crystal & case & functional & remark & result \\
\hline
the reaction CH3OH* → CH2OH* + H* on Rh(211) precovered with 9.4 CO per nm² & 1.07 nm² cell & rev-vdW-DF2 & not checked against measurements & reaction energy (each species adsorbed separately) 0.64 eV \\
Rh(CH$_{2}$CHCH$_{2}$)(CO)$_{2}$* → Rh(CH$_{2}$CHCH$_{2}$)(CO)* + CO* on Al(CH$_{3}$)-precovered (4.0 nm⁻²) Al/Rh-terminated RhAl(110) & 1.01 nm² cell & rev-vdW-DF2 & this method puts whole depositions too far uphill; an adsorbed state may be short-lived & reaction energy (each species adsorbed separately) -0.81 eV \\
surface-mediated loss of the CH$_{3}$NC(CH$_{3}$)NCH$_{2}$ ligand, Ru(CH$_{3}$NC(CH$_{3}$)NCH$_{2}$)* → Ru* + CH$_{3}$NC(CH$_{3}$)NCH$_{2}$*, on Al/Ru-terminated RuAl(110) & - & RPBE//rev-vdW-DF2 & this method puts whole depositions too far uphill & reaction energy (each species adsorbed separately) 0.26 eV \\
a-SiO$_{2}$ (4.1 F/nm²) & etch step (*O)2SiF2 + ClF3(g) → (*O)SiF3 + *OClF2 (ClF3 breaking the Si-O back bond), at the Si that starts bonded to F at 1.56, F at 1.58, O at 1.60 and O at 1.61 Å, whose 1.61 Å bond breaks, 1.45 nm² cell & r²SCAN+rVV10 & not checked against measurements; one patch of a glass that a learned potential made; one site of one small amorphous model; other bonds change too; the surface is metastable, as it has a lower form & reaction energy (from the separated reactants to the product, at the best site found) -0.67 eV \\
hydrogenated amorphous silicon, with 10% H (modelled as H12Si108) & reaction Si-H + HCl → Si-Cl + H2 of one molecule with one Si-H bond, mean over 3 typical bonds & PBE0-D3(BJ) on r²SCAN+rVV10 geometries & the same calculation in r2SCAN+rVV10 missed its lab check on reaction energies; a learned potential made the glass; some cells of the glass have a lower form & reaction energy (from the free gas and the empty glass, with the by-product removed to the gas, negative if favourable) -0.35 eV \\
CHCHC* → CHC* + CH* on Ir(211) precovered with 5.5 O atoms/nm² & 1.09 nm² cell & optB88-vdW//rev-vdW-DF2 & not checked against measurements & reaction energy (each species adsorbed separately) -0.23 eV \\
dissociation step H$_{2}$(a) → 2 H(a) over Mo(321) with an adlayer of 3.0 (CH$_{3}$)$_{3}$CN per nm² & 1.67 nm² cell & r²SCAN+rVV10//rev-vdW-DF2 & not checked against measurements; the layer rearranges into a higher form than its reference, and a lower one may exist; an adsorbed state may be short-lived; it may split as it lands; the layer has a lower arrangement that the search missed; the search may have missed a lower arrangement of the layer & reaction energy (each species adsorbed separately) -1.69 eV \\
reaction of adsorbed H$_{2}$ with adsorbed F to form adsorbed HF and adsorbed H on platinum (111) & - & optB88-vdW//rev-vdW-DF2 & not checked against measurements & reaction energy (each species adsorbed separately) -1.22 eV \\
Hf(NH$_{3}$)F$_{4}$* dissociation to Hf(NH$_{2}$)F$_{4}$* + H* on the HfN(100) surface exposing both Hf and N & - & optB88-vdW//rev-vdW-DF2 & this method puts whole depositions too far uphill & reaction energy (each species adsorbed separately) -1.52 eV \\
splitting of Ni(CH$_{2}$CHCH$_{2}$)$_{2}$* into Ni(CH$_{2}$CHCH$_{2}$)* and CH$_{2}$CHCH$_{2}$* on the (010) face of NiSi terminated by nickel and silicon (b the shortest axis, c the longest) & - & RPBE//rev-vdW-DF2 & this method puts whole depositions too far uphill & reaction energy (each species adsorbed separately) -1.15 eV \\
CH$_{3}$OH* → CH$_{2}$OH* + H* on Ru(10-15) precovered with 1.2 dmpd nm⁻² & 1.69 nm² cell, dmpd: 2,4-dimethylpentadienyl & RPBE//rev-vdW-DF2 & not checked against measurements & reaction energy (each species adsorbed separately) -0.24 eV \\
surface reaction SiH$_{3}$Cl_ad → SiH$_{2}$Cl_ad + H_ad on Si-terminated CoSi$_{2}$(111) in the presence of 5.4 coadsorbed Co per nm² & 1.12 nm² cell & RPBE//rev-vdW-DF2 & not checked against measurements; an adsorbed state may be short-lived; it may split as it lands & reaction energy (each species adsorbed separately) -0.37 eV \\
hydroxylated monoclinic HfO2(-111), with 2.3 terminal OH, 2.3 bridging OH and 2.3 H2O per nm² & reaction O-H* + AlMe2(OiPr) → O-AlMe(OiPr)* + CH4 (first ligand exchange), 1.31 nm² cell & RPBE//r²SCAN+rVV10 & not checked against measurements & reaction energy (from the separated reactants to the separated products) -2.36 eV; reaction energy (from the separated reactants to the separated products, at the best site found) -2.32 eV; reaction energy (from the separated reactants to the adsorbed products, before desorption) -2.21 eV; desorption energy of the gaseous product -0.16 eV \\
H-covered Ge(001)-2×1 & reaction H* + H* → H2(g) (recombinative desorption) at facing atoms of two dimer rows (Ge-H and Ge-H), 2.56 nm² cell & r²SCAN+rVV10 & not checked against measurements & reaction energy (to the separated products) 1.68 eV; reaction energy (to the adsorbed products, before desorption) 1.64 eV; desorption energy of the gaseous product 0.04 eV \\
hydroxylated wz-ZnO(0001) at a bridging-OH density of 5.6 nm⁻² & reaction O-H* + SiCl4 → O-SiCl3* + HCl (first ligand exchange), 1.08 nm² cell & rev-vdW-DF2//r²SCAN+rVV10 & not checked against measurements; other bonds change too; the polar slab has an unscreened field & reaction energy (from the separated reactants to the separated products) -0.93 eV \\
a-SiOₓ (x = 1.75, Si$_{40}$O$_{70}$ model) & reaction Si-Si + HCl → Si-Cl + H-Si of one molecule with one Si-Si bond, at one 2.34 Å bond picked as typical, with the attacked Si bonded to 3 O and 1 Si, and the leaving Si to 3 O and 1 Si at angles of 102°, 115° and 120° to the bond & r²SCAN+rVV10 & this method missed its lab check on reaction energies; the glass is a bond-switching model & reaction energy (from the free gas and the empty glass, negative if favourable) 0.00 eV \\
otherwise adsorbate-free Si(001)-(2×1) slab containing rebonded SB steps & reaction Br* + H* → HBr(g) (recombinative desorption) at the two atoms of the upper terrace's last dimer (Si-Br and Si-H), 4.73 nm² cell & RPBE//r²SCAN+rVV10 & not checked against measurements; other bonds change too; the steps were kept buckled, though a level form with spins is lower in some methods & reaction energy (to the separated products) 2.34 eV \\
surface reaction AlH$_{3}$I* + ZrI$_{3}$* → ZrHI$_{3}$* + AlH$_{2}$I* on an Al-terminated (110) slab of D0_23 ZrAl$_{3}$ & - & RPBE//rev-vdW-DF2 & this method puts whole depositions too far uphill & reaction energy (each species adsorbed separately) -0.64 eV \\
CH$_{3}$NC(CH$_{3}$)NCH(a) → CH$_{3}$NC(CH$_{3}$)N(a) + CH(a) at the Al-terminated NiAl(100) surface & - & r²SCAN+rVV10//rev-vdW-DF2 & not checked against measurements & reaction energy (each species adsorbed separately) -1.49 eV \\
methyl-terminated OSG (SiCOH) with Me/Si ≈ 0.33 (Si$_{30}$C$_{10}$O$_{55}$H$_{30}$ cell) & reaction Si-CH3 + H2S → Si-SH + CH4 of one molecule with one Si-CH3 bond, at one 1.84 Å bond picked for a low transition state, with the attacked Si bonded to 3 O and 1 C, and the leaving C to 3 H and 1 Si at angles of 109°, 111° and 112° to the bond & rev-vdW-DF2 on r²SCAN+rVV10 geometries & the same calculation in r2SCAN+rVV10 missed its lab check on reaction energies; the glass is a bond-switching model & reaction energy (from the free gas and the empty glass, with the by-product removed to the gas, negative if favourable) -0.59 eV \\
reaction Ti(CH3CH(CH3)O)(NH3)* → Ti(CH3CH(CH3)OH)(NH2)* on N/Ti-terminated TiN(100) & - & optB88-vdW//rev-vdW-DF2 & this method puts whole depositions too far uphill & reaction energy (each species adsorbed separately) 0.92 eV \\
reaction Mo((CH3)3CN)2(NH2)* → Mo((CH3)3CN)(NH2)* + (CH3)3CN* on Mo/N-terminated β-Mo2N(001) & - & RPBE//rev-vdW-DF2 & this method puts whole depositions too far uphill; the program warned about an electronic state & reaction energy (each species adsorbed separately) -0.06 eV \\
the reaction TaCp(NH)(CO)* → TaCp(NH)* + CO* on N-terminated ε-TaN(10-11) & - & rev-vdW-DF2 & this method puts whole depositions too far uphill & reaction energy (each species adsorbed separately) 0.47 eV \\
NH$_{2}$/NH-terminated β-Si$_{3}$N$_{4}$(0001) (6.0 NH$_{2}$/nm², 6.0 NH/nm²) & etch step (*N)2(*NH)Hf(NH2) + HF(g) → (*N)2(*NH)HfF + NH3(g) (HF replacing NH2; Hf in place of the reacting Si atom; the site also has a dative bond to *NH), 1.50 nm² cell & RPBE//r²SCAN+rVV10 & not checked against measurements & reaction energy (from the separated reactants to the separated products) -1.49 eV; reaction energy (from the separated reactants to the adsorbed products, before desorption) -1.54 eV; desorption energy of the gaseous product 0.05 eV \\
hydroxylated anatase TiO2(001), with 4.7 terminal OH per nm² & reaction O-H* + MgCp2 → O-Mg(C5H5)* + CpH (first ligand exchange), 1.28 nm² cell & rev-vdW-DF2//r²SCAN+rVV10 & not checked against measurements & reaction energy (from the separated reactants to the separated products) -0.67 eV; reaction energy (from the separated reactants to the separated products, at the best site found) -1.14 eV; reaction energy (from the separated reactants to the adsorbed products, before desorption) -1.03 eV; desorption energy of the gaseous product 0.36 eV \\
reaction Si(CH3)(N(CH3)2)* → SiN(CH3)2* + CH3* on W(110) & - & r²SCAN+rVV10//rev-vdW-DF2 & not checked against measurements & reaction energy (each species adsorbed separately) -0.34 eV \\
splitting of chemisorbed MoOI$_{2}$ into adsorbed MoI$_{2}$ and an oxygen adatom on Si-terminated Mo$_{5}$Si$_{3}$(110) & - & rev-vdW-DF2 & this method puts whole depositions too far uphill & reaction energy (each species adsorbed separately) -0.80 eV \\
surface reaction Si$_{2}$H$_{6}$_ad → SiH$_{3}$SiH$_{2}$_ad + H_ad on Si-terminated Mo$_{3}$Si(110) in the presence of 8.9 coadsorbed Cl per nm² & 1.35 nm² cell & r²SCAN+rVV10//rev-vdW-DF2 & not checked against measurements; an adsorbed state may be short-lived; the layer rearranges into a higher form than its reference, and a lower one may exist & reaction energy (each species adsorbed separately) 0.51 eV \\
amorphous Nb2O5 & reaction Nb-O + HF → Nb-F + H-O of one molecule with one Nb-O bond, at one 1.79 Å bond picked for a low transition state, with the attacked Nb bonded to 6 O, and the leaving O to 2 Nb at an angle of 144° to the bond & rev-vdW-DF2 on r²SCAN+rVV10 geometries & the same calculation in r2SCAN+rVV10 missed its lab check on reaction energies; a learned potential made the glass; other bonds change too; the search is unsure in glasses with a metal; the molecule falls apart with no barrier; the attacked bond doesn't fully break & reaction energy (from the free gas and the empty glass, negative if favourable) -0.79 eV \\
CH$_{2}$NCH(a) → CH$_{2}$(a) + HCN(a) at the Al-terminated Ni$_{2}$Al$_{3}$(10-11) surface & - & r²SCAN+rVV10//rev-vdW-DF2 & not checked against measurements & reaction energy (each species adsorbed separately) -0.92 eV \\
hydrogenated amorphous silicon carbide (SiC:H) with 42% H (modelled as Si40C44H60) & reaction Si-C + HBr → Si-Br + H-C of one molecule with one Si-C bond, at one 1.89 Å bond picked for a low product, with the attacked Si bonded to 4 C, and the leaving C to 1 H and 3 Si at angles of 84°, 113° and 116° to the bond & PBE0-D3(BJ) on r²SCAN+rVV10 geometries & the same calculation in r2SCAN+rVV10 missed its lab check on reaction energies; the glass is a bond-switching model & reaction energy (from the free gas and the empty glass, negative if favourable) -1.64 eV \\
β-ZrF$_{4}$ (100) surface & ligand transfer F* + SiBr4 → Br* + SiFBr3, which hands Br to a top Zr atom (originally bonded to 6 F), 1.54 nm² cell & r²SCAN+rVV10 & not checked against measurements; the product has a lower form & reaction energy (from the separated reactants to the separated products) 0.03 eV; desorption energy of the gaseous product 0.75 eV \\